Within r2SCAN, La3Pd2Zn2Si4 (lanthanum palladium zinc silicide) (space group Immm) is found to have an average Bader charge of La of 1.57 e, an average Bader charge of Pd of -1.11 e, an average Bader charge of Zn of -0.01 e and an average Bader charge of Si of -0.62 e.

KLi2PS4 (space group I-42m) was studied in r2SCAN, where its electron effective mass equals 0.63 m0.